Simulation summary

* Si(100)-(2×1), with one NH2 and one H on each dimer, and every NH2 on the same side of the row, recoil ejection of Si(NH2) from the surface, recoil group: whole Si(NH2), direction: outward normal, Si-Si bonds to surface: 3, depth of group's Si below highest atom: 2.25 Å, cell: 1.18 nm², temperature: 0 K: r2SCAN+rVV10 on r2SCAN geometries (remark: the same calculation in r2SCAN missed its lab check on differences between elements' cohesive energies) energy to remove a neutral Si(NH2) fragment to infinity without any relaxation 6.41 eV